At the r²SCAN+rVV10 level, the reaction C6H15OSi* + H* → C6H16OSi at a full inhibitor layer of butyl(dimethylamino)dimethylsilane (bound by SiMe2(nBu)(NMe2) + H* → SiC6H15* + C2H7N; 2.5 per nm²) on amorphous HfO2 with 6.7 OH per nm² (1.19 nm² cell) (remark: crowded by its periodic images; one patch of a glass that a learned potential made) shows a Bader charge on the reacting Hf atom in the transition state of 2.71 e and a Bader charge on the reacting H atom in the transition state of 0.62 e.

According to r²SCAN+rVV10, the reaction Si3H8(g) → SiH(SiH3)2* + H* (dissociative adsorption) at neighbouring atoms of two dimers in one row (bare Ge and bare Ge) on bare germanium (001) wafer surface, 2×1 reconstructed (2.56 nm² cell) has a Si-Ge bond length of the newly formed bond in the product of 2.38 angstrom and a H-Ge bond length of the newly formed bond in the product of 1.54 angstrom.

At the scalar-relativistic Hartree-Fock level, an isolated pair of neutral C and Mn atoms (lowest electronic state found, relative to the separate atoms) (remark: not checked against measurements) shows an energy relative to the separated atoms at R = 1.4 Å of 3.314 eV.

At the r²SCAN level, one F atom captured by the Si monovacancy in RuSi (Pm-3m) (remark: not checked against measurements) shows a log10 of the vacancy-to-host-atom ratio at which half of the fluorine is trapped at 100 °C of -37.5, a log10 of the vacancy-to-host-atom ratio at which half of the fluorine is trapped at 400 °C of -21.0 and a log10 of the vacancy-to-host-atom ratio at which half of the fluorine is trapped at 800 °C of -13.3.

At the transition-state theory on rev-vdW-DF2//r²SCAN+rVV10 level, the reaction HfCl4 → HfCl3* + Cl* at a full inhibitor layer of butanethiol (bound by BuSH → C4H9S* + ½ H2; 6.1 per nm²) on bare Cu(111) (1.48 nm² cell, gas at 10 Pa) (remark: not checked against measurements; a higher saddle may lie on the way; an inhibitor lifts off the surface, over an unknown barrier; includes a rearrangement of the surface; the inhibitors move aside, over an unknown barrier; with estimated vibrations) shows a kB T² d ln k/dT for the reaction from the adsorbed state at 250 °C of 2.27 eV, a log10 of the surface reaction rate constant relative to the adsorbed state, k in s⁻¹, T = 250 °C of -9.1 and a base-10 logarithm of the reactive sticking coefficient, 250 °C of -23.9.

At the r²SCAN level, an O atom (bonded to 2 In and 2 Zn; to 3 In and 1 Zn without the defect; 2.24 Å from the defect) at an O vacancy (charge +2; the missing O was bonded to 2 In and 2 Zn; nearest metals Zn at 2.0 Å, Zn at 2.4 Å, In at 2.4 Å, In at 2.7 Å and Zn at 3.0 Å) in amorphous In-Ga-Zn oxide (In:Ga:Zn = 5:1:6) (remark: not checked against measurements; a learned potential made the glass; without the cell's charged background, about 0.2 eV higher per unit of positive charge; with the core hole its sign may differ) shows an O 1s binding energy shift in the initial-state approximation, relative to the O mean in the pristine film of -0.11 eV and a change in the atom's initial-state O 1s binding energy on introducing the defect of 0.37 eV.

According to HSE06 (relaxed in HSE06), interstitial oxygen in amorphous gallium zinc oxide (Ga:Zn = 5:1) (at a site where it rests at charge 0 as a peroxide ion, with O bonded to Ga at 1.84 Å, and O bonded to Ga at 1.87 Å, Ga at 1.93 Å, Fermi level at the conduction band minimum, against ½O2) (remark: a learned potential made the glass; not checked against measurements, and a related check on crystals missed; one site in one model; a lower form of another sort isn't counted) has an E_form, charge state -1 of 0.05 eV.

At the ωB97M-V//ωB97X-D3(BJ) level, the gas-phase dissociation IrCp(PMe3)⁻ → Ir(PMe3)⁻ + Cp (remark: not checked against measurements; a ground state's spin is unsure) shows an E_diss at 0 K of 4.03 eV.

According to r²SCAN, an In atom (bonded to 5 O; 3.94 Å from the defect) at an O vacancy (charge +2; the missing O was bonded to 1 In and 3 Zn; nearest metals Zn at 2.0 Å, Zn at 2.0 Å, Zn at 2.3 Å, In at 2.7 Å and In at 3.3 Å) in In-Zn-O in the amorphous phase (In:Zn at. ratio 2:1) (remark: such values missed their lab check, which had only other elements; a learned potential made the glass) has a ¹¹⁵In nuclear quadrupole coupling constant (C_Q) of -269 MHz and a η (EFG) of 0.41.

According to optB88-vdW//r²SCAN+rVV10, the reaction N-H* + HfCp(NMe2)3 → N-Hf(C5H5)(NMe2)2* + HNMe2 (HfCp(NMe2)3 = (cyclopentadienyl)tris(dimethylamido)hafnium) at a full inhibitor layer of 1,2,4-triazole (bound by triazole + NH2* → C2H2N3* + NH3; 3.4 per nm²) on amorphous Si3N4 surface with 4.3 NH2 nm⁻² and 4.3 NH nm⁻² (1.16 nm² cell) (remark: not checked against measurements; its edge-sharing tetrahedra may be unusually reactive; one patch of a glass that a learned potential made; the separated products may be too high; the slab has a lower form) has an energy of the separated products relative to the separated reactants of -0.30 eV.

According to r²SCAN on HSE06 geometries, a native O interstitial in hexagonal La2O3 (charge -1, spin 1/2, about C2h symmetry, nucleus: O with 6 O at 2.45 to 2.63 Å and 6 La at 2.65 to 2.69 Å, part of the defect and with the most spin) (remark: this charge is never the stable one; in a test radical the isotropic part was over 25% off the all-electron value) has a ¹⁷O Fermi contact term of -83.3 MHz and an anisotropic ¹⁷O hyperfine coupling constant b (A∥ = a + 2b) of -109 MHz.

At the HSE06 on r²SCAN+rVV10 geometries level, the anatase modification of TiO2 ((100) film at +1% biaxial strain, space group Imma) (remark: not checked against measurements) shows a computed band-gap energy of 3.7 eV.